First-principles data

Calculations on C$_{14}$H$_{10}$CdN$_{12}$S$_2$ (space group P2$_1$/c) with r²SCAN+rVV10 yield a mean Cd Bader volume of 15.7 Å^3, a mean C Bader volume of 9.6 Å^3, a mean N Bader volume of 14.6 Å^3, a mean H Bader volume of 5.7 Å^3 and a mean S Bader volume of 29.1 Å^3.
Calculations on LaCrS$_3$ (space group Pnma) with r²SCAN yield a first-neighbor distance r(Cr–S) of 2.38 Å and a first-neighbor distance r(La–S) of 2.98 Å.
With r²SCAN+U, we obtain for MgCo$_4$P$_{12}$O$_{36}$ (space group P1) a net magnetization of 0.00 μB/atom.
With r²SCAN, we obtain for Hf2CuGa3 (space group Cm) (remark: metallic, and in good metals electrons carry most of the heat) a Pugh's ratio B/G of 1.87, a speed of longitudinal sound waves of 4.66 km s⁻¹, a transverse wave speed c$_T$ of 2.61 km s⁻¹, a Debye sound velocity v$_D$ of 2.90 km s⁻¹, a Θ$_D$ of 340 K and a minimum lattice thermal conductivity κ$_{min}$ of 0.85 W/(m·K).